| Formula | Symmetry | Case | Theory | Remark | Result |
|---|---|---|---|---|---|
| Ge(100)-(2×1) with coadsorbed SH and H (one pair per dimer, all SH along one edge of the dimer row) | - | band of the Ge-H stretch of GeH bonded to three Ge (4 modes per cell) at the reacting site before the step S-H* + HfCl4 → S-HfCl3* + HCl, cell covering 1.3 square nanometres | PBEsol | - | mean length of the bonds involved in the stretch 1.547 Å |
| hydroxylated m-HfO$_{2}$($\bar{1}$11) (2.3 terminal OH and 2.3 μ-OH per nm²) | - | band of the bend of OH bonded to two Hf (one mode per cell) at the reacting site after the step OH* + MeSO3H → O3SMe* + H2O, cell covering 1.3 square nanometres | r2SCAN+rVV10 | not checked against measurements; the product may have lower forms | IR band intensity per simulation cell (electric field along the surface normal) 11 km/mol |
| amorphous InGaZnO4 (cooled at 3 K/ps) | - | O atom (neighbours Zn at 1.90 Å (which has 4 O), Zn at 1.91 Å (4 O), In at 2.09 Å (4 O); 2.4 Å from the defect) at an O vacancy with one H 4.1 Å away (charge 0; as H on metal; the missing O was bonded to 1 In, 1 Ga and 1 Zn; the metals nearest to the vacant site are In at 2.2 Å, Zn at 2.3 Å, In at 2.5 Å, Zn at 2.5 Å and Zn at 3.2 Å) | HSE06 on r2SCAN geometries | not checked against measurements; a learned potential made the glass; the structure isn't a minimum in HSE06; it may ionize in a larger cell; this form is never the stable one in HSE06 | isotropic ¹⁷O hyperfine constant a$_{iso}$ -54.3 MHz; ¹⁷O HFC tensor principal value of least magnitude -47.0 MHz; ¹⁷O hyperfine principal value (intermediate in magnitude) -47.4 MHz; principal ¹⁷O HFCC (largest in magnitude) -68.4 MHz |
| Sc-W co-doped m-Hf$_{0.5}$Zr$_{0.5}$O$_{2}$ (P21/c), 6.25 cat% Sc and 3.12 cat% W | - | fully relaxed, single Zr$_{15}$Hf$_{14}$Sc$_{2}$WO$_{64}$ SQS | LDA | not checked against measurements | energy relative to the polar orthorhombic Pca2_1 phase -43.1 meV per formula unit |
| RhSi | Pnma, #62 | point defect Fe$_{\mathrm{Si}}$ | PBEsol on r2SCAN geometries | not checked against measurements | defect formation energy of dissolved Fe, chemical potentials fixed by bulk Fe and bulk Si 3.05 eV |
| Al(acac)Cl2 adsorbed on Al/Cu-terminated η2-CuAl(001) (axes b < c < a) | - | acac: acetylacetonate | detailed balance with unit sticking on optB88-vdW//rev-vdW-DF2 | the same calculation in rev-vdW-DF2 missed its lab check on binding energies | log10(k$_{des}$/s⁻¹) at 200 °C -7.9; log10(k$_{des}$/s⁻¹) at 300 °C -3.1; log10(k$_{des}$/s⁻¹) at 400 °C 0.2 |
| amorphous oxide with a metal composition of In:Ga:Zn = 2:1:1 | - | Ga atom (bonded to 4 O; 2.71 Å from the defect) at interstitial H (charge -1; as H on metal; nearest metals Ga at 1.6 Å, In at 2.6 Å, Ga at 2.7 Å, Zn at 2.7 Å and Ga at 2.8 Å) | HSE06 on r2SCAN geometries | such values missed their lab check; a learned potential made the glass; usually not the lowest form at this charge | ⁷¹Ga NMR quadrupolar coupling parameter C_Q 23.9 MHz |
| the reaction RhCl(CO)2* → Rh(CO)2* + Cl* on Rh(211) precovered with 7.5 NH per nm² | - | 1.07 nm² cell | harmonic transition-state theory on rev-vdW-DF2 | this method missed its lab check on clean surfaces' barriers; the layer rearranges into a higher form than its reference, and a lower one may exist; may be too fast, as any rise to the separated fragments isn't counted | log10 of the unblocked reaction probability per gas-surface encounter at 300 °C (no blocking by the layer) 0.0 |